| formula | method | remark | segregation energy from the same defect in bulk RuAl (negative if bound) [eV] |
|---|---|---|---|
| diffusion of the interstitial C along the Σ3 (111)[1-10] symmetric tilt grain boundary in CsCl-type RuAl | RPBE | not checked against measurements | 0.33 |